Computed values

When ZrTa2N [P4/nmm] is calculated with r2SCAN+rVV10, the majority-minus-minority spin polarisation of the current is 0.00 %, the rms Fermi velocity is 4.47 10⁵ m/s, the lowest Drude plasma frequency in any crystal direction is 3.85 eV, the electron mean free path–resistivity product λρ_0 is 11.4 10⁻¹⁶ Ω m², the ρλ figure of merit along the optimum axis is 10.3 10⁻¹⁶ Ω m² and the highest ρλ among the transport axes is 14.5 10⁻¹⁶ Ω m².

When spinel CuRh2Se4 is calculated with r2SCAN+rVV10, the bulk modulus B is 106 GPa.